RPBE//r2SCAN+rVV10 predicts that the reaction Y(acnac)* + Hacnac(g) → Y(acnac)2* + H* (on O) (acnac = 4-iminopent-2-en-2-olate) at a top Y atom (originally bonded to 5 O) on bare bixbyite-type Y₂O₃(111) (cell area 1.94 nm²) (remark: not checked against measurements; a state may be metastable) has a reaction energy of the ligand's uptake of -0.76 eV.
r2SCAN+rVV10 predicts that the reaction Cd(OCH3)* + F* + Si(CH3)3(OCH3)(g) → Cd(OCH3)2* + SiF(CH3)3(g) at a top Cd atom (originally bonded to 7 F) on CdF2(111) (1.50 nm² cell) (remark: not checked against measurements; a state may be metastable) has a reaction energy of the ligand's uptake of -0.21 eV.
rev-vdW-DF2//r2SCAN+rVV10 gives the reaction Ga(acac)2* + F* + Hacac(g) → Ga(acac)3* + HF(g) at a top Ga atom (originally bonded to 6 F) on sixfold-coordinated site on GaF₃(011̄2) (cell area 2.01 nm²) (remark: not checked against measurements; a state may be metastable) a reaction energy of the ligand's uptake of 1.04 eV.
ωB97M-V//r2SCAN+rVV10 predicts that the reaction Hf(OiPr)* + Cl* + iPrOH(g) → Hf(OiPr)2* + HCl(g) at a top Hf atom (originally bonded to 4 O and 3 Cl) on HfO₂(1̄11) (monoclinic, chlorinated surface, 9.2 Cl/nm²) (cell area 1.31 nm²) (remark: not checked against measurements; a state may be metastable; includes the strain of a crowded layer; may include a rearrangement of the surface) has a reaction energy of the ligand's uptake of -0.10 eV.
ωB97M-V//r2SCAN+rVV10 predicts that the reaction Si* + F* + C2H6(g) → Si(C2H5)* + HF(g) at a top Si atom (originally bonded to 3 N and 1 F) on β-Si₃N₄(0001) (θ_F = 6.0 nm⁻², θ_NH = 6.0 nm⁻²) (cell area 1.50 nm²) (remark: not checked against measurements) has a reaction energy of the ligand's uptake of 1.65 eV.
HSE06-D3(BJ)//r2SCAN+rVV10 predicts that the reaction Al(NMe2)* + F* + Ga(NMe2)3(g) → Al(NMe2)2* + GaF(NMe2)2(g) at a top Al atom (originally bonded to 3 F and 3 O) on fluorinated α-Al2O3(0001), with 10.2 F per nm² (in a rebuilt form of the surface, 1.37 nm² cell) (remark: not checked against measurements; the surface has many rebuilt forms, and lower ones may exist) has a reaction energy of the ligand's uptake of -0.58 eV.
ωB97M-V//r2SCAN+rVV10 predicts that the reaction Al(CF3COO)* + F* + CF3COOH(g) → Al(CF3COO)2* + HF(g) at the added Al atom (originally bonded to 5 F) on α-AlF₃(011̄2) decorated with a single added AlF₃ unit (cell area 1.92 nm²) (remark: not checked against measurements; a state may be metastable) has a reaction energy of the ligand's uptake of -0.90 eV.
HSE06-D3(BJ)//r2SCAN+rVV10 predicts that the reaction HfI3* + F* + HI(g) → HfI4* + HF(g) at the added Hf atom (originally bonded to 6 F) on HfF₄(100) surface with one added formula unit of HfF₄ (cell area 1.52 nm²) (remark: not checked against measurements) has a reaction energy of the ligand's uptake of 0.45 eV.